We ran DD-RSH-CAM on Pt at an interstitial site in cubic La2O3 (space group #206) and found that its shortest Pt–O separation, defect charge +5 is 1.96 Å, its shortest Pt–O separation, defect charge +4 is 2.04 Å, its shortest Pt–O separation, defect charge +2 is 2.06 Å and its shortest Pt–O separation, defect charge 0 is 1.99 Å.

We ran HSE06 on a Pt substitutional on Nb in B-Nb2O5 (space group #15) and found that its shortest Pt–O separation, defect charge +2 is 1.91 Å, its Δr(Pt) from the lattice site, q = +2 is 0.24 Å, its shortest Pt–O separation, defect charge +1 is 1.80 Å, its Δr(Pt) from the lattice site, q = +1 is 0.23 Å, its shortest Pt–O separation, defect charge 0 is 1.90 Å and its Δr(Pt) from the lattice site, q = 0 is 0.22 Å.

When a Pt substitutional on Li in ferroelectric LiTaO3 (space group #161) is calculated with HSE06, the shortest Pt–O separation, defect charge +6 is 1.92 Å, the Δr(Pt) from the lattice site, q = +6 is 0.34 Å, the shortest Pt–O separation, defect charge +5 is 1.90 Å, the Δr(Pt) from the lattice site, q = +5 is 0.31 Å, the shortest Pt–O separation, defect charge +4 is 1.92 Å and the Δr(Pt) from the lattice site, q = +4 is 0.30 Å.

We ran r2SCAN on a Pt substitutional on Zr in ZrSiO4 (space group #141) (remark: this charge state isn't settled) and found that its shortest Pt–O separation, defect charge +1 is 1.99 Å, its Δr(Pt) from the lattice site, q = +1 is 0.44 Å, its shortest Pt–O separation, defect charge 0 is 1.99 Å, its Δr(Pt) from the lattice site, q = 0 is 0.45 Å, its shortest Pt–O separation, defect charge -1 is 2.04 Å and its Δr(Pt) from the lattice site, q = -1 is 0.39 Å.